DFT results

Compound	Symmetry	Case	Theory	Result
HfTiSnS6	R-3	+0.75% uniaxial strain along [11-20]	rev-vdW-DF2	energy relative to the unstrained cell 0.338 meV/atom; uniaxial stress, positive in tension 0.770 GPa
In2Ga3As2Bi3	Imm2	+0.75% biaxial strain in the (001) plane	SevenNet-0 (machine-learned potential)	energy relative to the unstrained cell 0.457 meV/atom; mean in-plane stress, positive in tension 0.307 GPa
Ag3CuS2	I4_1/a	+0.8% biaxial strain in the (001) plane	SevenNet-0 (machine-learned potential)	energy relative to the unstrained cell 0.290 meV/atom; mean in-plane stress, positive in tension 0.297 GPa
Sn4Ge2Se3Te3	P2/m	-1% biaxial strain in the (001) plane	PET-MAD-S 1.6 (machine-learned potential)	energy relative to the unstrained cell 1.134 meV/atom; mean in-plane stress, positive in tension -0.656 GPa